Compound  Case  Method  Remark  Migration barrier of the Mn_Cu–V_Cu complex in the [-101] direction [eV]  Migration barrier of the Mn_Cu–V_Cu complex in the [1-21] direction [eV]
in-plane Mn diffusion at the Cu(111)/TiN(111) coincidence interface (N-terminated TiN)  4:3 surface unit cells, twist angle 30°, in-plane strain in TiN of -2.4% and -2.4%  r2SCAN meta-GGA  this method missed its lab check; an idealized interface  0.84  0.84